Computed values

According to r2SCAN, C at the Σ11 (113)[1-10] symmetric tilt grain boundary of fcc Cu (1 solute atom per 0.85 nm²) (remark: only its sign was checked against measurements) has a free-surface minus interface segregation energy per solute atom (Rice-Wang, negative = embrittling), with the most stable site on either fracture surface of -0.05 eV and a work of separation with solute minus that without, per area (solute at the most stable site of either fracture surface) of -0.01 J m-2. According to PBEsol, S at the Σ19 (116)[1-10] symmetric tilt grain boundary in bcc Mo (one solute atom per 0.61 nm²) (remark: only its sign in r2SCAN was checked against measurements) has a free-surface minus interface segregation energy per solute atom (Rice-Wang, negative = embrittling), with the most stable site on either fracture surface of -1.50 eV.